DFT results

Zn4CaGe3 (P4/mmm), neutral calcium monovacancy, periodic cell with 32 atoms by HSEsol → electronic density of states near the Fermi level (within about 0.4 eV) 0.178 states/eV per atom
InAgNi4 (F-43m), substitutional gold on the silver site, 1 out of 4 by DFT (PBEsol) (remark: not the ground state; doubtful) → electronic density of states near the Fermi level (within about 0.4 eV) 1.052 states/eV per atom
PdTe2 (palladium ditelluride) (P-3m1), substitutional beryllium on the palladium site, 1 out of 9 by HSEsol → electronic density of states near the Fermi level (within about 0.4 eV) 0.335 states/eV per atom
RuMoNb2 (Fm-3m) by DFT-LDA → electronic density of states near the Fermi level (within about 0.4 eV) 0.570 states/eV per atom
Zn4Sr2GeSi3 (P-4m2), substitutional indium on the silicon site (4-fold site), 1 out of 12 by r2SCAN+SOC (remark: doubtful) → electronic density of states near the Fermi level (within about 0.4 eV) 0.180 states/eV per atom
Ni3Ta4 (Cmmm), neutral nickel on the tantalum site (14-fold site), periodic cell with 28 atoms by HSE06 hybrid DFT → electronic density of states near the Fermi level (within about 0.4 eV) 0.621 states/eV per atom
Ti2WIn (P4/mmm) by vdW-DF3-opt1 → electronic density of states near the Fermi level (within about 0.4 eV) 0.668 states/eV per atom
HfCoSi (Pnma) by HISS → electronic density of states near the Fermi level (within about 0.4 eV) 0.477 states/eV per atom
Cr3Si-type V3Ge, substitutional molybdenum on the vanadium site, 4.17% Mo-doped by r2SCAN meta-GGA → electronic density of states near the Fermi level (within about 0.4 eV) 1.149 states/eV per atom
Cu6Ni6La (C2/m), neutral copper monovacancy (site 2 of 3), periodic cell with 26 atoms by r2SCAN meta-GGA → electronic density of states near the Fermi level (within about 0.4 eV) 0.868 states/eV per atom
Sn3Bi2As6 (Cm) by r2SCAN meta-GGA (remark: doubtful: this method may have relaxed the cell to another structure than the given one) → electronic density of states near the Fermi level (within about 0.4 eV) 0.236 states/eV per atom
NiRuSi (P3m1) by AM05 → electronic density of states near the Fermi level (within about 0.4 eV) 0.615 states/eV per atom
Ir3Mo (P63/mmc), substitutional gold on the iridium site, 1 out of 18 by DFT-LDA → electronic density of states near the Fermi level (within about 0.4 eV) 0.699 states/eV per atom
TiHfTe4 (Imma), substitutional indium on the hafnium site, 1 out of 4 by DFT (PBEsol) → electronic density of states near the Fermi level (within about 0.4 eV) 0.464 states/eV per atom
Zr4N5 (C2/m), neutral Zr vacancy (site 1 of 2), 27-atom cell by HISS → electronic density of states near the Fermi level (within about 0.4 eV) 0.229 states/eV per atom
Pt2BaP (I41/amd), substitutional arsenic on the phosphorus site, 1 out of 8 by r2SCAN meta-GGA → electronic density of states near the Fermi level (within about 0.4 eV) 0.341 states/eV per atom
Al4PdIr3La2 (P-4m2), substitutional cadmium on the palladium site, 1 out of 4 by r2SCAN meta-GGA → electronic density of states near the Fermi level (within about 0.4 eV) 0.639 states/eV per atom
Rh3MnCa2 (R-3m), neutral rhodium on the manganese site, periodic cell with 36 atoms by HSE06 hybrid DFT → electronic density of states near the Fermi level (within about 0.4 eV) 0.398 states/eV per atom, spin polarisation in the vicinity of the Fermi level 0.28 %, net spin magnetisation per cell 3.386 μB, largest local magnetic moment (spin contribution) 4.102 μB
Ca3NTe (R-3m) by r2SCAN meta-GGA → electronic density of states near the Fermi level (within about 0.4 eV) 0.361 states/eV per atom
TaN (tantalum mononitride) (P-62m) by mBEEF → electronic density of states near the Fermi level (within about 0.4 eV) 0.109 states/eV per atom
Cs2OsCl6 (caesium hexachloroosmate(IV)) (Fm-3m), neutral osmium monovacancy, periodic cell with 36 atoms by r2SCAN meta-GGA → electronic density of states near the Fermi level (within about 0.4 eV) 0.525 states/eV per atom, spin polarisation in the vicinity of the Fermi level 0.66 %, net spin magnetisation per cell 8.002 μB, largest local magnetic moment (spin contribution) 2.094 μB
Al3NiPtCo (P4/mmm), substitutional silver on the platinum site, 1 out of 8 by r2SCAN+rVV10 → electronic density of states near the Fermi level (within about 0.4 eV) 0.415 states/eV per atom
Nb8AgAu23 (I4mm) by r2SCAN meta-GGA → electronic density of states near the Fermi level (within about 0.4 eV) 0.516 states/eV per atom
AuPd5Sr8 (I-4), substitutional silver on the palladium site (site 1 of 2), 10% Ag-doped by r2SCAN+SOC → electronic density of states near the Fermi level (within about 0.4 eV) 0.487 states/eV per atom